DFT results

[r2SCAN+U] KHg2UCl6 in Fm-3m: magnetization = 0.032 T